Calculated properties

With r2SCAN+SOC, we obtain for a v_Nb× center (next to 4 C and 2 N) in Ti2Nb2CN3 (P4mm) (32-atom supercell, referenced to the pure elements) a defect formation energy of 3.3 eV.
Calculations on a Ga_Se× center (site 2 of 3) in In4Ga2Te3Se3 (P3m1) (36-atom supercell, referenced to the pure elements) with r2SCAN+D3(BJ) yield a defect formation energy of 3.2 eV.
With r2SCAN+D4, we obtain for a v_P× center (site 4 of 4) in In2GaBP4 (Pm) (32-atom supercell, referenced to the pure elements) a defect formation energy of 1.8 eV.
Calculations on a v_Al× center (6-fold site) in magnesium indium aluminum oxide (Mg2InAl3O8) (C2/m) (28-atom supercell, referenced to the pure elements) with HSE06 (remark: doubtful: it includes the strain energy of another functional's geometry) yield a defect formation energy of 13.0 eV.
Calculations on a v_Zn× center (site 3 of 4) in CdZn2Se2Te (Cm) (36-atom supercell, referenced to the pure elements) with WC (remark: doubtful: it includes the strain energy of another functional's geometry) yield a defect formation energy of 2.7 eV.
With LAK, we obtain for a neutral N vacancy (next to 3 Nb and 3 W) in TiNbWN3 (P3m1) (24-atom cell, from the pure elements) (remark: doubtful: it includes the strain energy of another functional's geometry) a defect formation energy of 3.6 eV.
With PET-OMat-S (machine-learned potential), we obtain for a neutral Zn vacancy (site 2 of 2) in TiRh4Zn2Ga (P4/mmm) (32-atom cell, from the pure elements) a defect formation energy of 2.3 eV.
With r2SCAN, we obtain for a B_i× center in iridium palladium germanide (IrPdGe2) (Pmn21) (32-atom supercell, referenced to the pure elements) a defect formation energy of 2.0 eV.
Calculations on a Sr_i× center in Sr2GeO4 (I4/mmm) (35-atom supercell, referenced to the pure elements) with SevenNet-0 (machine-learned potential) (remark: doubtful) yield a defect formation energy of 3.1 eV.
With HSE06, we obtain for a v_Pd× center in TiPdNi4 intermetallic (F-43m) (24-atom supercell, referenced to the pure elements) (remark: doubtful: it includes the strain energy of another functional's geometry) a defect formation energy of 2.7 eV.
With PBEsol, we obtain for a v_Pd× center in tantalum palladium carbide (Ta2PdC) (R-3m) (28-atom supercell, referenced to the pure elements) a defect formation energy of 2.8 eV.
Calculations on a v_Ca× center (20-fold site) in Ca3Cu7Ga2 intermetallic (C2/m) (36-atom supercell, referenced to the pure elements) with r2SCAN+rVV10 yield a defect formation energy of 1.6 eV.
Calculations on a Ga_P× center (next to 3 B) in GaB3N2P2 (Cm) (32-atom supercell, referenced to the pure elements) with HSE06 (remark: doubtful: it includes the strain energy of another functional's geometry) yield a defect formation energy of 1.5 eV.
With PET-OMat-S (machine-learned potential), we obtain for a P_As× center (site 1 of 3) in Ga6PAs5 (R3) (24-atom supercell, referenced to the pure elements) a defect formation energy of -0.1 eV.
Calculations on a C_i× center in LiScC2O6 (R-3) (30-atom supercell, referenced to the pure elements) with r2SCAN+D3(BJ) (remark: doubtful: it includes the strain energy of another functional's geometry) yield a defect formation energy of 4.4 eV.
Calculations on a v_Ti× center (site 1 of 2) in Ti3MnPt12 intermetallic (P4/mmm) (32-atom supercell, referenced to the pure elements) with r2SCAN yield a defect formation energy of 3.9 eV.
Calculations on a v_In× center in scandium indium oxide (Sc3InO) (Pm-3m) (35-atom supercell, referenced to the pure elements) with MACE-MPA-0 (machine-learned potential) yield a defect formation energy of 3.3 eV.
With r2SCAN, we obtain for a v_Ge× center in Sc4GeAsTe2 (P2/m) (32-atom supercell, referenced to the pure elements) a defect formation energy of 3.1 eV.
With PBEsol, we obtain for a Pt_Eu× center in europium platinum silicide (EuPtSi) (P213) (24-atom supercell, referenced to the pure elements) a defect formation energy of 2.7 eV.
With PBEsol, we obtain for a v_Pt× center (next to 3 Co, 4 Fe, 1 Ni and 4 Pt) in Fe3Co2Pt3Ni4 intermetallic (Pm) (24-atom supercell, referenced to the pure elements) a defect formation energy of 2.0 eV.
Calculations on a Cu_Al× center (site 1 of 4) in Co3Cu3Al8 intermetallic (P-1) (28-atom supercell, referenced to the pure elements) with PBEsol (remark: doubtful: it relaxed to a cell whose proportions differ from the given one's by over 8%) yield a defect formation energy of 1.2 eV.
With HSE06, we obtain for a v_C× center (site 2 of 2) in hafnium tungsten carbide (HfWC) (P31m) (27-atom supercell, referenced to the pure elements) (remark: doubtful: it includes the strain energy of another functional's geometry) a defect formation energy of 2.8 eV.
Calculations on a neutral In interstitial in La3Rh2In3 (P31m) (24-atom cell, from the pure elements) with r2SCAN yield a defect formation energy of -0.5 eV.
With vdW-DF3-opt1, we obtain for an Ir_B× center in iridium copper boride (IrCuB) (Fdd2) (24-atom supercell, referenced to the pure elements) (remark: doubtful: it includes the strain energy of another functional's geometry) a defect formation energy of 4.2 eV.
Calculations on a v_Zr× center in zirconium ruthenium phosphide (ZrRuP) (P31m) (27-atom supercell, referenced to the pure elements) with SCAN (remark: doubtful: it includes the strain energy of another functional's geometry) yield a defect formation energy of 3.1 eV.
With SevenNet-l3i5 (machine-learned potential), we obtain for a Sr_i× center in strontium palladium zinc germanide (SrPdZnGe2) (I-4m2) (25-atom supercell, referenced to the pure elements) a defect formation energy of 2.2 eV.
Calculations on a neutral Hf vacancy in a sheet of HfSe3 (32-atom cell, Hf-rich) with TM (remark: doubtful: it includes the strain energy of another functional's geometry) yield a defect formation energy of 6.7 eV.
With HSE06, we obtain for a v_Ba× center (6-fold site) in Ba3NiN2O (P4/mmm) (28-atom supercell, referenced to the pure elements) (remark: doubtful: it includes the strain energy of another functional's geometry) a defect formation energy of 4.7 eV.
With r2SCAN+rVV10, we obtain for a neutral N-on-S antisite in PbC2N2S2 (C2/c) (28-atom cell, from the pure elements) a defect formation energy of 2.1 eV.
With HSE06, we obtain for a v_Mo× center in WMoRh2 intermetallic (Pmm2) (32-atom supercell, referenced to the pure elements) (remark: doubtful: it includes the strain energy of another functional's geometry) a defect formation energy of 3.1 eV.
Calculations on a neutral C interstitial in Mo4Co3 (Cmmm) (28-atom cell, Co-rich) with PBEsol yield a defect formation energy of 0.9 eV.
With r2SCAN, we obtain for a neutral C interstitial in Mo5RuAl2 (P-4m2) (32-atom cell, from the pure elements) (remark: doubtful: a label or description may not fit the structure that was computed) a defect formation energy of 2.7 eV.